First-principles data

[PBEsol on rescaled r2SCAN geometries] TaAs in I41md, free-standing 2.93 nm thick (001) film, 20 atomic layers, unlike faces with the top one Ta-terminated, 300 K, current along the less conductive in-plane <100> axis (remark: not checked against measurements): ballistic-limit G/W = 8.75 G₀/nm, conductance per unit cross-section in the ballistic limit = 0.233 ×10¹⁵ S/m², per-area ballistic conductance ratio (G/A)/(G/A)_bulk = 5.74, σ/σ_bulk (same constant τ) = 4.03, majority-spin fraction of the ballistic conductance = 53 %
[PBEsol on rescaled r2SCAN geometries] PdSi in Pnma, orthorhombic, isolated 0.52 nm thick (010) slab, 3-monolayer film, J ∥ [100], 300 K (remark: not checked against measurements): ballistic electrical conductance per unit width with a rigid -0.2 eV shift of the Fermi level = 2.04 G₀/nm, ballistic electrical conductance per unit width with a rigid -0.1 eV shift of the Fermi level = 2.22 G₀/nm, ballistic electrical conductance per unit width with a rigid +0.1 eV shift of the Fermi level = 2.72 G₀/nm, ballistic electrical conductance per unit width with a rigid +0.2 eV shift of the Fermi level = 3.41 G₀/nm
[DFT-PBEsol] Pt in Fm-3m, cubic, isolated 0.68 nm thick (111) slab, thickness: 3 atomic layers, top-side adsorbate: ordered N at 7.5 atoms/nm², temperature: 300 K, transport direction: [1-21] (remark: not checked against measurements; the adsorbed layer is unstable against desorbing as molecules): ballistic-limit G/W = 9.11 G₀/nm, conductance per unit cross-section in the ballistic limit = 1.04 ×10¹⁵ S/m², per-area ballistic conductance ratio (G/A)/(G/A)_bulk = 0.481, σ/σ_bulk (same constant τ) = 0.322, ballistic conductance normalized to the clean-film value in the same crystallographic direction = 0.576
[DFT-r2SCAN] CoSi in P2_13, cubic, isolated 1.77 nm thick (111) slab, [1-21] transport at 300 K, 28 atomic planes, top and bottom surfaces differ, upper one terminated by Co and cut 0.71 Å above the nearest underlying Si plane (remark: not checked against measurements; magnetic here, unlike the bulk, perhaps spuriously; functionals differ widely on its moments): ballistic-limit G/W = 1.60 G₀/nm, conductance per unit cross-section in the ballistic limit = 0.0699 ×10¹⁵ S/m², per-area ballistic conductance ratio (G/A)/(G/A)_bulk = 1.05, σ/σ_bulk (same constant τ) = 0.825, majority-spin fraction of the ballistic conductance = 91 %
[DFT-r2SCAN] NiSi in Pnma, orthorhombic, isolated 3 nm thick (010) slab, thickness: 18 atomic layers, top-side adsorbate: ordered H at 3.5 atoms/nm², temperature: 300 K, transport direction: [001] (remark: not checked against measurements): ballistic electrical conductance per unit width with a rigid -0.2 eV shift of the Fermi level = 13.4 G₀/nm, ballistic electrical conductance per unit width with a rigid -0.1 eV shift of the Fermi level = 13.9 G₀/nm, ballistic electrical conductance per unit width with a rigid +0.1 eV shift of the Fermi level = 13.6 G₀/nm, ballistic electrical conductance per unit width with a rigid +0.2 eV shift of the Fermi level = 14.0 G₀/nm
[PBEsol + non-self-consistent spin-orbit coupling on rescaled r2SCAN geometries] Al3Ir in P6_3/mmc, hexagonal, isolated 0.21 nm thick (11-20) slab, 1 atom thick, at 300 K, current in the [0001] direction (remark: not checked against measurements; partly reconstructed from the ideal cut): ballistic electrical conductance per unit width with a rigid -0.2 eV shift of the Fermi level = 1.83 G₀/nm, ballistic electrical conductance per unit width with a rigid -0.1 eV shift of the Fermi level = 2.56 G₀/nm, ballistic electrical conductance per unit width with a rigid +0.1 eV shift of the Fermi level = 1.74 G₀/nm, ballistic electrical conductance per unit width with a rigid +0.2 eV shift of the Fermi level = 1.78 G₀/nm
[r2SCAN on rescaled PBEsol geometries] Co in P6_3/mmc, hexagonal, isolated 0.79 nm thick (0001) slab, thickness: 4 atomic layers, top-side adsorbate: ordered H at 9.6 atoms/nm², temperature: 300 K, transport direction: [11-20] (remark: not checked against measurements): ballistic electrical conductance per unit width with a rigid -0.2 eV shift of the Fermi level = 8.59 G₀/nm, ballistic electrical conductance per unit width with a rigid -0.1 eV shift of the Fermi level = 8.01 G₀/nm, ballistic electrical conductance per unit width with a rigid +0.1 eV shift of the Fermi level = 8.20 G₀/nm, ballistic electrical conductance per unit width with a rigid +0.2 eV shift of the Fermi level = 9.66 G₀/nm
[PBEsol on rescaled r2SCAN geometries] TaN in P-6m2, hexagonal, isolated 2.94 nm thick (11-20) slab, 20-monolayer film, J ∥ [0001], 300 K (remark: not checked against measurements): ballistic electrical conductance per unit width with a rigid -0.2 eV shift of the Fermi level = 7.62 G₀/nm, ballistic electrical conductance per unit width with a rigid -0.1 eV shift of the Fermi level = 7.32 G₀/nm, ballistic electrical conductance per unit width with a rigid +0.1 eV shift of the Fermi level = 7.06 G₀/nm, ballistic electrical conductance per unit width with a rigid +0.2 eV shift of the Fermi level = 7.41 G₀/nm
[DFT-r2SCAN] PtAl2 in Fm-3m, cubic, isolated 2.92 nm thick (110) slab, 14-monolayer film, J ∥ [1-10], 300 K (remark: not checked against measurements): ballistic electrical conductance per unit width with a rigid -0.2 eV shift of the Fermi level = 26.1 G₀/nm, ballistic electrical conductance per unit width with a rigid -0.1 eV shift of the Fermi level = 26.6 G₀/nm, ballistic electrical conductance per unit width with a rigid +0.1 eV shift of the Fermi level = 25.9 G₀/nm, ballistic electrical conductance per unit width with a rigid +0.2 eV shift of the Fermi level = 26.6 G₀/nm
[PBEsol + non-self-consistent spin-orbit coupling on rescaled r2SCAN geometries] OsAl in Pm-3m, cubic, isolated 1.48 nm thick (110) slab, 7-monolayer film, J ∥ [1-10], 300 K (remark: not checked against measurements): ballistic electrical conductance per unit width with a rigid -0.2 eV shift of the Fermi level = 16.5 G₀/nm, ballistic electrical conductance per unit width with a rigid -0.1 eV shift of the Fermi level = 16.3 G₀/nm, ballistic electrical conductance per unit width with a rigid +0.1 eV shift of the Fermi level = 14.6 G₀/nm, ballistic electrical conductance per unit width with a rigid +0.2 eV shift of the Fermi level = 13.9 G₀/nm
[PBEsol on rescaled r2SCAN geometries] VSi2 in P6_222, hexagonal, isolated 1.9 nm thick (0001) slab, 9-monolayer film, J ∥ [11-20], 300 K (remark: not checked against measurements): ballistic-limit G/W = 9.25 G₀/nm, conductance per unit cross-section in the ballistic limit = 0.378 ×10¹⁵ S/m², per-area ballistic conductance ratio (G/A)/(G/A)_bulk = 0.879, σ/σ_bulk (same constant τ) = 0.787, majority-spin fraction of the ballistic conductance = 48 %
[DFT-r2SCAN] MoSi2 in I4/mmm, free-standing 2.94 nm thick (110) film, 13 atomic layers, with 5.6 F atoms/nm² adsorbed in an ordered layer on the top face, 300 K, current along [1-10] (remark: not checked against measurements): ballistic-limit G/W = 7.45 G₀/nm, conductance per unit cross-section in the ballistic limit = 0.196 ×10¹⁵ S/m², per-area ballistic conductance ratio (G/A)/(G/A)_bulk = 1.74, σ/σ_bulk (same constant τ) = 1.23, ballistic conductance normalized to the clean-film value in the same crystallographic direction = 0.926
[DFT-r2SCAN] TaSi2 in P6_222, hexagonal, isolated 0.43 nm thick (10-11) slab, 11 atomic layers, symmetric Si termination, as-cut d12 = 0.67 Å to the subsurface Si layer, T = 300 K, I ∥ [11-2-3] (remark: not checked against measurements; magnetic here, unlike the bulk, perhaps spuriously; functionals differ widely on its moments; very sensitive to the Fermi level): ballistic electrical conductance per unit width with a rigid -0.2 eV shift of the Fermi level = 1.91 G₀/nm, ballistic electrical conductance per unit width with a rigid -0.1 eV shift of the Fermi level = 1.90 G₀/nm, ballistic electrical conductance per unit width with a rigid +0.1 eV shift of the Fermi level = 1.74 G₀/nm, ballistic electrical conductance per unit width with a rigid +0.2 eV shift of the Fermi level = 1.27 G₀/nm
[DFT-r2SCAN] Cu3Al in Pmmn, orthorhombic, isolated 0.45 nm thick (001) slab, 4 atomic planes, both surfaces mixed Al-Cu, terminating cut 0.77 Å above the next Cu plane, b longer than a, at 300 K, conduction along [010] (remark: not checked against measurements): ballistic-limit G/W = 8.21 G₀/nm, conductance per unit cross-section in the ballistic limit = 1.42 ×10¹⁵ S/m², per-area ballistic conductance ratio (G/A)/(G/A)_bulk = 1.51, σ/σ_bulk (same constant τ) = 1.64
[RPBE on rescaled r2SCAN geometries] Os2Al3 in I4/mmm, tetragonal, isolated 0.66 nm thick (110) slab, 3-monolayer film, J ∥ [1-10], 300 K (remark: not checked against measurements): ballistic electrical conductance per unit width with a rigid -0.2 eV shift of the Fermi level = 6.11 G₀/nm, ballistic electrical conductance per unit width with a rigid -0.1 eV shift of the Fermi level = 6.39 G₀/nm, ballistic electrical conductance per unit width with a rigid +0.1 eV shift of the Fermi level = 6.15 G₀/nm, ballistic electrical conductance per unit width with a rigid +0.2 eV shift of the Fermi level = 5.24 G₀/nm
[DFT-r2SCAN] CuAl2 in I4/mcm, tetragonal, isolated 1.1 nm thick (100) slab, [001] transport at 300 K, 11-atomic-layer slab with two Al-terminated surfaces, each cleaved 1.09 Å above the underlying Al layer, top side carrying an ordered H adlayer of 3.5 × 10¹⁴ atoms/cm² (remark: not checked against measurements; partly reconstructed from the ideal cut): ballistic electrical conductance per unit width with a rigid -0.2 eV shift of the Fermi level = 11.1 G₀/nm, ballistic electrical conductance per unit width with a rigid -0.1 eV shift of the Fermi level = 11.9 G₀/nm, ballistic electrical conductance per unit width with a rigid +0.1 eV shift of the Fermi level = 10.1 G₀/nm, ballistic electrical conductance per unit width with a rigid +0.2 eV shift of the Fermi level = 9.75 G₀/nm
[RPBE on rescaled r2SCAN geometries] NbAs in I4_1md, tetragonal, isolated 1.13 nm thick (112) slab, [11-1] transport at 300 K, asymmetrically terminated film of 10 atomic planes, Nb-terminated top side decorated with ordered H adatoms at an areal density of 3.2 nm⁻² (remark: not checked against measurements; functionals differ widely on its moments; a lower magnetic state may have been missed): ballistic electrical conductance per unit width with a rigid -0.2 eV shift of the Fermi level = 1.74 G₀/nm, ballistic electrical conductance per unit width with a rigid -0.1 eV shift of the Fermi level = 2.48 G₀/nm, ballistic electrical conductance per unit width with a rigid +0.1 eV shift of the Fermi level = 2.24 G₀/nm, ballistic electrical conductance per unit width with a rigid +0.2 eV shift of the Fermi level = 2.90 G₀/nm
[DFT-r2SCAN] WSi2 in I4/mmm, free-standing 1.14 nm thick (110) film, 5 atomic layers, with 5.6 H atoms/nm² adsorbed in an ordered layer on the top face, 300 K, current along [1-10] (remark: not checked against measurements): ballistic-limit G/W = 5.24 G₀/nm, conductance per unit cross-section in the ballistic limit = 0.358 ×10¹⁵ S/m², per-area ballistic conductance ratio (G/A)/(G/A)_bulk = 2.73, σ/σ_bulk (same constant τ) = 1.50, ballistic conductance normalized to the clean-film value in the same crystallographic direction = 0.853
[RPBE on rescaled r2SCAN geometries] Mo in Im-3m, cubic, isolated 1.18 nm thick (111) slab, thickness: 13 atomic layers, top-side adsorbate: ordered N at 5.8 atoms/nm², temperature: 300 K, transport direction: [10-1] (remark: not checked against measurements): ballistic-limit G/W = 6.51 G₀/nm, conductance per unit cross-section in the ballistic limit = 0.424 ×10¹⁵ S/m², per-area ballistic conductance ratio (G/A)/(G/A)_bulk = 0.363, σ/σ_bulk (same constant τ) = 0.103, ballistic conductance normalized to the clean-film value in the same crystallographic direction = 0.839
[PBEsol on rescaled r2SCAN geometries] Ag in Fm-3m, cubic, isolated 0.71 nm thick (111) slab, thickness: 3 atomic layers, top-side adsorbate: ordered H at 6.9 atoms/nm², temperature: 300 K, transport direction: [1-21] (remark: not checked against measurements): ballistic-limit G/W = 5.56 G₀/nm, conductance per unit cross-section in the ballistic limit = 0.613 ×10¹⁵ S/m², per-area ballistic conductance ratio (G/A)/(G/A)_bulk = 0.692, σ/σ_bulk (same constant τ) = 0.488, ballistic conductance normalized to the clean-film value in the same crystallographic direction = 0.660
[PBEsol + non-self-consistent spin-orbit coupling on rescaled r2SCAN geometries] Au in Fm-3m, free-standing 1.19 nm thick (111) film, 5 atomic layers, with 6.8 O atoms/nm² adsorbed in an ordered layer on the top face, 300 K, current along [1-21] (remark: not checked against measurements; partly reconstructed from the ideal cut): ballistic-limit G/W = 9.64 G₀/nm, conductance per unit cross-section in the ballistic limit = 0.634 ×10¹⁵ S/m², per-area ballistic conductance ratio (G/A)/(G/A)_bulk = 0.717, σ/σ_bulk (same constant τ) = 0.558, ballistic conductance normalized to the clean-film value in the same crystallographic direction = 0.722
[PBEsol on rescaled r2SCAN geometries] PtSi in Pnma, orthorhombic, isolated 1.45 nm thick (010) slab, 8-monolayer film, J ∥ [100], 300 K (remark: not checked against measurements): ballistic-limit G/W = 8.02 G₀/nm, conductance per unit cross-section in the ballistic limit = 0.432 ×10¹⁵ S/m², per-area ballistic conductance ratio (G/A)/(G/A)_bulk = 0.960, σ/σ_bulk (same constant τ) = 0.591
[r2SCAN on rescaled PBEsol geometries] Ni in Fm-3m, cubic, isolated 1.1 nm thick (110) slab, 9-monolayer film, J ∥ [001], 300 K (remark: not checked against measurements): ballistic-limit G/W = 18.2 G₀/nm, conductance per unit cross-section in the ballistic limit = 1.27 ×10¹⁵ S/m², per-area ballistic conductance ratio (G/A)/(G/A)_bulk = 0.758, σ/σ_bulk (same constant τ) = 0.714, majority-spin fraction of the ballistic conductance = 37 %
[PBEsol on rescaled r2SCAN geometries] Mo3Si in Pm-3n, cubic, isolated 0.18 nm thick (100) slab, 1-layer slab, Mo/Si termination on both surfaces, 300 K, transport along the higher-conductance in-plane ⟨100⟩ direction (remark: not checked against measurements; partly reconstructed from the ideal cut; functionals differ widely on its moments; very sensitive to the Fermi level): ballistic electrical conductance per unit width with a rigid -0.2 eV shift of the Fermi level = 3.37 G₀/nm, ballistic electrical conductance per unit width with a rigid -0.1 eV shift of the Fermi level = 2.07 G₀/nm, ballistic electrical conductance per unit width with a rigid +0.1 eV shift of the Fermi level = 1.91 G₀/nm, ballistic electrical conductance per unit width with a rigid +0.2 eV shift of the Fermi level = 3.60 G₀/nm